{"compound": "N2 adsorbed on bare Ir(111)", "system": "coverage 0.98 per nm², intact", "method": "RPBE", "d_min(N_ads-Ir_surf) [angstrom]": 1.94}